Ta2IrAl3 (P63/mmc), neutral Ir-on-Al antisite, 36-atom cell by HISS → DOS near E_F (about ±0.4 eV) 0.421 states/eV per atom
LaNiRhSn2 intermetallic (P4/nmm) by HSE06 hybrid DFT → DOS near E_F (about ±0.2 eV) 0.375 states/eV per atom
VW8 intermetallic (I4/mmm), (100) surface, 18.8 Å thick film by HISS → work function φ 4.1 eV
La3FeAl2O9 (P-3m1), neutral La vacancy (site 2 of 2), 45-atom cell, from the pure elements by DFT (PBEsol) (remark: doubtful) → formation enthalpy 6.6 eV